Calculations on Al2 Mo1 O6 (P4₂/mnm) (gap: HSE06, wavelength: 589, thickness: 500) with r2SCAN with independent particles and HSE06's gap, at 589 nm yield a refractive index at 589 nm, if that lies below the direct gap of 2.45 and a birefringence at 589 nm, if that lies below the direct gap of 0.148. Calculations on Ba1 Cr1 O6 Te1 (C2) with HSE06 hybrid DFT yield a calculated least direct gap of 2.91 eV, a density of 5.20 g/cm³ and an energy above competing phases of 11 meV/atom.